DFT results

- dissociative electron attachment to gas-phase FeBr2(CO) producing FeBr2⁻ and CO: PBE0-D3(BJ)//ωB97X-D3(BJ) (remark: not checked against measurements) thermochemical reaction threshold ΔE(0 K) -1.43 eV
- monoclinic ZrO2 (P21/c), In on Zr's site, net spin 1 μB at charge 0 and 0 μB at charge -1: HISS (remark: the same atoms are lower as another defect) generalised configuration coordinate offset ΔQ between the 0 and -1 charge states 2.87 amu^½ Å, peak atomic displacement for the 0/-1 charge-state pair 0.18 Å
- the reaction SiI2OC(CH3)(CHC(CH3)(O))* → acac* + SiI2* on Si-terminated MnP-type RhSi(011) (axes b < a < c), acac: acetylacetonate: harmonic transition-state theory on r2SCAN+rVV10//rev-vdW-DF2 (remark: the same calculation in rev-vdW-DF2 missed its lab check on barriers) log10 of the forward rate constant in s⁻¹ at 200 °C -2.1, log10 of the forward rate constant in s⁻¹ at 300 °C 0.8, log10 of the forward rate constant in s⁻¹ at 400 °C 2.8, base-10 logarithm of the per-site reverse rate constant in s⁻¹ at 300 °C and unit coverages 5.3
- single O atom inserted into amorphous Mo2C, mean over cells: r2SCAN on a learned potential's geometries (remark: a learned potential made the glass; too high, as those sites weren't relaxed in DFT) median energy of its other sites above the most stable 2.34 eV
- EtOH adsorbed on Ge(100)-(2×1), with one Cl on each dimer atom, coverage 0.78 per nm², intact: rev-vdW-DF2//r2SCAN+rVV10 (remark: not checked against measurements) adsorption energy E_ads (negative = exothermic) -0.36 eV
- the reaction N2H4* + Cl* → NH2NH* + HCl* on Rh(211): r2SCAN+rVV10//rev-vdW-DF2 (remark: the same calculation in rev-vdW-DF2 missed its lab check; freeing the products takes more than this barrier; the slab's lower magnetic state isn't used; a reactant or product has no intact minimum) activation barrier from reactants adsorbed at infinite separation 1.84 eV
- bare Ru(0001), one impact of a neutral 25 eV Cl atom, incident along the normal, aimed at a point 0.1 Å from the highest Ru atom, on a line that passes 0.10 Å from Ru at the top and 1.48 Å from Ru 2.0 Å below the top, slab at 0 K, depths below the host's highest atom, negative above it: r2SCAN molecular dynamics (remark: one trajectory, not a mean) distance of the incident particle from the nearest target atom 38.6 fs into the simulation 3.29 Å
- ZrF4(100) in the β phase, reaction ZrBr* + 3 F* → Zr vacancy + ZrF3Br(g) at a top Zr atom (originally bonded to 6 F), 1.54 nm² cell: ωB97M-V//r2SCAN+rVV10 (remark: not checked against measurements) energy to desorb the etch product 3.43 eV
- Fe_Ti–V_O defect complex at the 180° (100) domain wall in tetragonal PbTiO3, with a and b clamped to SrTiO3, charge +1, defect at (0.5, 0.5, 0.5) and (0.5, 0, 0.5) of the non-polar parent's cell, one defect per 65 Å² of wall: r2SCAN+rVV10 min. Fe bond length (most stable DW site) 1.88 Å, net Bader charge of Fe at its preferred position at the wall 1.77 e, magnetic moment of Fe (at its best place at the wall) 4.00 μB, smallest Fe bond length, lower-energy domain 1.84 Å, Bader atomic charge of Fe in the domain where it is most stable 1.76 e, magnetic moment of Fe (in its preferred domain) 3.98 μB
- RuAl (Pm-3m), Mn on Ru's site: RPBE + defect scattering theory (remark: not checked against measurements; the functionals differ widely) dilute-limit defect resistivity per at.% 4.10 μΩ cm per at.%
- an isolated pair of neutral Ti and Hg atoms, lowest electronic state found, classical scattering by the repulsive part of the potential, by centre-of-mass energy: scalar-relativistic LDA (remark: not checked against measurements) diffusion cross section at 100 eV 4.54 Å², diffusion cross section at 300 eV 2.84 Å², diffusion cross section at 1000 eV 1.58 Å², diffusion cross section at 3000 eV 0.850 Å²
- gas-phase dissociation GeMeF → GeF + CH3: r2SCAN-D4//ωB97X-D3(BJ) (remark: not checked against measurements) bond dissociation energy (BDE) at 0 K 2.61 eV